Simulation summary

Formula; Symmetry; System; Theory; Remark; Result
isolated neutral Cd–Cs atom pair; -; lowest electronic state found, relative to the separated-atom limit; scalar-relativistic MP2; not checked against measurements; "interaction energy (2.8 Å apart) 1.099 eV; interaction energy (3 Å apart) 0.624 eV; interaction energy (3.25 Å apart) 0.281 eV; interaction energy (3.5 Å apart) 0.103 eV; interaction energy (3.75 Å apart) 0.016 eV"
Ge; #227; Ge-site Pb at the (111) ESF, in the q = 0 charge state; r2SCAN (VASP); -; "Bader charge of Pb (on the site nearest the fault plane) 0.1 e; shortest Pb-Ge distance (on the site nearest the fault plane) 2.635 Å; displacement of Pb off its site (on the site nearest the fault plane) 0.00 Å; Bader charge of Pb (far from the fault) 0.1 e; shortest Pb-Ge distance (far from the fault) 2.640 Å; displacement of Pb off its site (far from the fault) 0.00 Å"
gas-phase ion-pair formation e⁻ + CoCl2(PMe3) → CoCl(PMe3)⁺ + Cl⁻ + e⁻; -; -; r2SCAN-D4//ωB97X-D3(BJ); not checked against measurements; thermochemical threshold energy at 0 K 7.14 eV
the aqueous cleavage of the Si-O bond of Si(OSi(OH)3)F2-OSi(OH)3 (a cluster model of SiO2) by HF with H3O⁺; -; 3 further explicit waters, etchant at 1 mol/L, its parts already together, associative path; ωB97M-V/SMD//B3LYP-D4; this method missed its lab check; "Gibbs energy barrier at 25 °C (largest rise from the reactants or any minimum reached first) 46.8 kJ/mol; log10 of the Eyring rate per bond in s⁻¹ (25 °C, 1 mol/L of preassociated etchant) 4.6"
CCHCHCHC(a) → CCHCCHC(a) + H(a) on the Ni(111) facet; -; -; rev-vdW-DF2; not checked against measurements; reaction energy (each species adsorbed separately) 0.67 eV
SbH⁻ formation by electron attachment to gas-phase SbHBr with loss of a neutral bromine atom; -; -; PBE0-D3(BJ)//ωB97X-D3(BJ); not checked against measurements; thermochemical threshold energy at 0 K 1.45 eV
Σ43 (761)[-111] symmetric tilt grain boundary in fcc Cu; -; -; LAK + Landauer transport; the same calculation in r2SCAN missed its lab check; "specific resistance 0.0796 fΩ m²; mean electron reflection probability 8.49 %; Landauer conductance per area 1.067 ×10¹⁵ S/m²"
otherwise H-covered Si(110); -; reaction SiH2Cl2(g) → SiH2Cl* + Cl* (dissociative adsorption) at two bonded surface atoms (bare Ge and bare Ge), 1.25 nm² cell; HSE06-D3(BJ)//r2SCAN+rVV10 with a CCSD(T) cluster correction; r2SCAN+rVV10 missed its lab check on barriers; "activation barrier (from the adsorbed state) 0.46 eV; transition-state energy (relative to the separated reactants) 0.04 eV; reverse barrier 1.80 eV; overall barrier (largest rise from any state to a later one) 0.46 eV"
gaseous SnF4(PMe3)⁻; -; doublet, anion of: tetrafluoro(trimethylphosphine)tin; ωB97X-D3(BJ); -; "shortest Sn-F distance (center to ligand) 1.984 Å; longest Sn-F distance (center to ligand) 2.045 Å; Sn-P distance 2.806 Å; smallest F-Sn-F angle 90 degrees; largest F-Sn-F angle 160 degrees; smallest F-Sn-P angle 71 degrees"
surface reaction Ta(NH)F4* → TaF4* + NH* on the N termination of ε-phase TaN(10-11); -; -; RPBE//rev-vdW-DF2; -; activation barrier from the adsorbed reactant 0.75 eV
anatase TiO2 with 4 F for O and 1 Ti vacancy in 16 formula units; -; lowest arrangement found, stress-free, space group C2, the ideal anatase cell's axes a ≤ b; LDA; the same calculation in PBEsol on the r2SCAN+rVV10 structure missed its lab check; "optical permittivity along a 6.16; optical permittivity along b 6.16; optical permittivity along c 5.75"
a-In–Ga–Zn–O with cation ratio In:Ga:Zn = 2:1:1; -; "O atom (bonded to 2 In and 1 Ga; 2.46 Å from the defect) at interstitial H (charge -1; as a hydroxyl; nearest metals Zn at 2.4 Å, Zn at 2.5 Å, In at 2.6 Å, In at 2.8 Å and In at 3.0 Å)"; HSE06 on r2SCAN geometries; "such values missed their lab check; a learned potential made the glass; metals trap two of the electrons, and in HSE06 such forms are almost never as stable as charge +1"; quadrupole coupling C_Q of ¹⁷O 4.68 MHz